CuInGa4Te8 (P-42m) by r2SCAN+rVV10 -> gravimetric heat capacity at constant volume (298 K) 0.228 J g⁻¹ K⁻¹
Sr3Te2S (I4/mmm) by r2SCAN+rVV10 -> gravimetric heat capacity at constant volume (298 K) 0.264 J g⁻¹ K⁻¹
RbBiF6 (R-3) by r²SCAN -> gravimetric heat capacity at constant volume (298 K) 0.422 J g⁻¹ K⁻¹
GdWO4Br (P-1) by r²SCAN -> gravimetric heat capacity at constant volume (298 K) 0.287 J g⁻¹ K⁻¹